Simulation summary

HSEsol predicts that RuCo4Cu3 [Cm, no. 8] (on the lattice of Rh3Co4Ru) has a magnetic moment of 1.16 μB/atom. In experiments on unstrained Mn3Ge (D0_22, I4/mmm), the saturation moment per atom is 0.23 μB (298 K, composition Mn3.4Ge). WC gives Cu3Au-type Mn3Ge (+1.6% biaxial strain in the (111) plane, other dimensions held) a magnetic moment of 1.80 μB/atom. r2SCAN gives La2FeScSe6 [Fm-3m] (at 2 GPa) a magnetic moment of 0.10 μB/atom. rSCAN predicts that RuBaGeO6 [P312, no. 149] has a magnetic moment of 0.22 μB/atom. BLYP predicts that OsCsBr6 [R-3m, no. 166] (at 1 GPa) has a magnetic moment of 0.38 μB/atom. N12 predicts that CoCdF5 [Immm, no. 71] (spins ferromagnetic) has a magnetic moment of 0.41 μB/atom. HSE06 gives Al3Fe9O2 [P-3m1, no. 164] a magnetic moment of 1.58 μB/atom. Measurements on YCo3 (R-3m) find a saturation moment per atom of 0.38 μB (crystalline, average Co moment). r2SCAN gives YCo3 [R-3m] a magnetic moment of 0.98 μB/atom. r²SCAN+SOC predicts that IrFe3N [Pm-3m, no. 221] has a magnetic moment of 1.81 μB/atom. r2SCAN predicts that ZnVAlO4 [Imma] (spins alternating (110) planes) has a magnetic moment of 0.00 μB/atom. r2SCAN gives Fe2Co5Ni3 [P3m1] (on the lattice of Ru2Co5Ni3) a magnetic moment of 1.68 μB/atom. WC predicts that Bi2RuAlO6 [R-3] has a magnetic moment of 0.10 μB/atom. r²SCAN-L gives IrNi5 [C2/m] a magnetic moment of 0.68 μB/atom. LDA gives Fe2NbMg [Fm-3m, no. 225] a magnetic moment of 0.14 μB/atom. HSE06 predicts that Fe5Pd [P-3m1] has a magnetic moment of 2.49 μB/atom. HSE06 predicts that Sr2CaRuO6 [I4/m] has a magnetic moment of 0.20 μB/atom.